1. AlGaGeO5 [Cmc21]: TM (remark: doubtful: it includes the strain energy of another functional's geometry) energy of mixing from Ga2GeO5 and Al2GeO5 in the Cmcm structure 4.951 meV/atom